{"compound": "(100) CaYSe₂F surface", "space_group": "P4/nmm", "system": "4.0 Å thick", "method": "r2SCAN+D3(BJ)-ATM", "γ_surf [J/m2]": 0.64}
{"compound": "CoCu5Al", "space_group": "R3m", "system": "(11-20) surface, 3.8 Å film", "method": "r2SCAN", "remark": "doubtful", "DOS within ~0.2 eV of EF [states/eV per atom]": 0.526}